Computed values

When conversion of surface-bound cyclo[C(O)CCH2CHCHCHCHCH] to cyclo[C(O)CCH2CHCHCCHCH] by O adatoms, with OH* as co-product, on Rh(100) is calculated with r2SCAN+rVV10//rev-vdW-DF2 (remark: the same calculation in rev-vdW-DF2 missed its lab check; a lower path, on which other bonds change too, may exist), the E_TS − E_IS, with the reactants adsorbed separately as the initial state is 1.45 eV. When the Langmuir–Hinshelwood step Ni(tmeda)Cl2* + AlH3* → Ni(tmeda)Cl* + AlH3Cl* on Al-terminated NiAl(100) (tmeda: tetramethylethylenediamine) is calculated with rev-vdW-DF2 (remark: this method missed its lab check), the E_TS − E_IS, with the reactants adsorbed separately as the initial state is 0.54 eV. We ran rev-vdW-DF2 on the reaction Ru(EtCp)(dmpd)* + O* → Ru(dmpd)* + cyclo[C(CH2CH3)(O)CHCHCHCH]* on Ru(10-15) precovered with 5.9 O per nm² (1.69 nm² cell, dmpd: 2,4-dimethylpentadienyl) (remark: this method missed its lab check on clean surfaces' barriers; the layer rearranges into a higher form than its reference, and a lower one may exist; the barrier may be far too high, as the path may not begin at the reactant's lowest pose; the search may have missed a lower arrangement of the layer; the barrier may be too low, as DFT didn't follow the whole path; DFT didn't follow the whole path; the saddle is mainly another motion than the bond's breaking) and found that its E_TS − E_IS, with the reactants adsorbed separately as the initial state is 3.40 eV. When the reaction Ti(N(CH3)2)2(NH2)Cl* + H* → Ti(N(CH3)2)2(NH2)* + HCl* on N/Ti-terminated TiN(100) is calculated with r2SCAN+rVV10//rev-vdW-DF2 (remark: the same calculation in rev-vdW-DF2 missed its lab check; the saddle is only one stage's, and another may be higher; freeing the products takes more than this barrier; DFT didn't follow the whole path; a reactant or product has no intact minimum), the E_TS − E_IS, with the reactants adsorbed separately as the initial state is 2.64 eV. When HCl(ads) + O(ads) → OH(ads) + Cl(ads) on Al/Ru-terminated RuAl(110) is calculated with rev-vdW-DF2 (remark: this method missed its lab check; the top lies below the separated reactants or products), the E_TS − E_IS, with the reactants adsorbed separately as the initial state is -0.03 eV. When the surface reaction Hf(NH)I4(ads) + H(ads) → Hf(NH)I3(ads) + HI(ads) on Hf/N-terminated HfN(100) is calculated with RPBE//rev-vdW-DF2 (remark: a much lower path may exist; the path's real top is probably higher; only an estimate, as no saddle converged; a reactant or product has no intact minimum), the E_TS − E_IS, with the reactants adsorbed separately as the initial state is 2.23 eV. We ran optB88-vdW//rev-vdW-DF2 on the reaction Ir(acac)3* + O* → Ir(acac)2* + CH3C(O)2CHC(CH3)O* on Ir(100) (acac: acetylacetonate) (remark: the same calculation in rev-vdW-DF2 missed its lab check; the saddle is only one stage's, and another may be higher; DFT didn't follow the whole path) and found that its E_TS − E_IS, with the reactants adsorbed separately as the initial state is 1.48 eV. When the reaction of adsorbed MoO2Br2 with adsorbed SiI3 to adsorbed MoO2Br and adsorbed SiBrI3 on Mo/Si-terminated tetragonal MoSi2(110) is calculated with rev-vdW-DF2 (remark: this method missed its lab check; a much lower path may exist), the E_TS − E_IS, with the reactants adsorbed separately as the initial state is 1.30 eV.